Calculated properties

HSE06 predicts that Hg3AsS4Cl (space group P63mc) has a ΔHf of -0.32 eV/atom.
RPBE predicts that InSb2Se4Br (space group C2/m) (remark: it relaxed far from the starting structure) has a ΔHf of -0.39 eV/atom.